formula; case; method; remark; ΔE_form (+1% strain, uniaxial stress ∥ [100], q = +1, EF at VBM, most stable orientation) [meV]
rhombohedral perovskite LaAlO3; V_La-N_O complex, lowest-energy configuration for each charge state; HSE; "rough, as the host's stress is far from linear; the supercell may bias an open shell's anisotropy; it may have changed its form; not checked against measurements"; -26